compound; symmetry; theory; atomic volume [A^3/atom]
orthorhombic Hf3CP2; Immm; hybrid DFT (HSE06); 16.1